Task: estimate the vdW-DF3-opt1 result for B₂AsP (No. 8).
Answer: highest phonon frequency at q = 0 for the cell used in the calculation 761.8 cm⁻¹ and ΔH_mix relative to BAs (P63mc) and BP (P63mc) 16.42 meV/atom

Q: What does GGA-PBEsol give for CsCl-type PdLi?
A: The highest phonon frequency at q = 0 for the cell used in the calculation is 430.8 cm⁻¹, the νH is 0.321, the polycrystalline longitudinal elastic wave velocity vl is 4.236 km/s, the aggregate shear-wave velocity VS is 2.175 km/s and the elastic-constant Debye temperature TD is 310.9 K.

Task: estimate the HSE result for InTlSeBr₆ (No. 82).
Answer: highest phonon frequency at q = 0 for the cell used in the calculation 210.9 cm⁻¹

Task: estimate the HSE result for CuAg2C3N3S3 (Cm).
Answer: highest phonon frequency at q = 0 for the cell used in the calculation 2268 cm⁻¹ and ΔH_mix relative to CuCNS (R3m) and AgCNS (R3m) 3.088 meV/atom

Q: What does r2SCAN+D3(BJ) give for zinc sulfide (ZnS) (No. 166)?
A: The highest phonon frequency at q = 0 for the cell used in the calculation is 370.1 cm⁻¹.

Q: What does PET-OMat-S (machine-learned potential) give for Al₂Ga₂Ca₂Se₇S (No. 6)?
A: The highest phonon frequency at q = 0 for the cell used in the calculation is 394.7 cm⁻¹ and the ΔH_mix relative to CaGaAlS₄ (Cmcm) and CaGaAlSe₄ (Cmcm) is 0.102 meV/atom.

Task: estimate the MACE-MPA-0+D3(BJ) (machine-learned potential) result for Ba₂SiGeSe₆ (No. 5).
Answer: highest phonon frequency at q = 0 for the cell used in the calculation 433.2 cm⁻¹

Task: estimate the PET-OMAD-S (machine-learned potential) result for ordered Mo₀.₅W₀.₅Ge₂ (No. 65).
Answer: highest phonon frequency at q = 0 for the cell used in the calculation 255.6 cm⁻¹ and ΔH_mix relative to WGe₂ (I4/mmm) and MoGe₂ (I4/mmm) -1.511 meV/atom

Q: What does GGA-PBEsol give for ordered LiTe₀.₅S₀.₅ (No. 8) (remark: doubtful: it relaxed to a cell whose proportions differ from the given one's by over 8%)?
A: The highest phonon frequency at q = 0 for the cell used in the calculation is 396.8 cm⁻¹ and the ΔH_mix relative to LiS (P1̄) and LiTe (P1̄) is 35.98 meV/atom.

Q: What does r2SCAN+D3(BJ)-ATM give for lanthanum hafnium zirconium oxide (La₂HfZrO₇) (No. 8)?
A: The highest phonon frequency at q = 0 for the cell used in the calculation is 791.1 cm⁻¹ and the ΔH_mix relative to La₂Zr₂O₇ (C2/m) and La₂Hf₂O₇ (C2/m) is -0.003 meV/atom.

Q: What does HSE give for copper silver indium sulfide (CuAgIn₂S₄) (No. 82)?
A: The highest phonon frequency at q = 0 for the cell used in the calculation is 326.8 cm⁻¹ and the ΔH_mix relative to CuInS₂ (I4̄2d) and AgInS₂ (I4̄2d) is 6.764 meV/atom.

Task: estimate the AM05 result for gallium bismuth antimonide (Ga₂BiSb) (No. 115).
Answer: highest phonon frequency at q = 0 for the cell used in the calculation 201.4 cm⁻¹ and ΔH_mix relative to GaSb (F4̄3m) and GaBi (F4̄3m) 7.016 meV/atom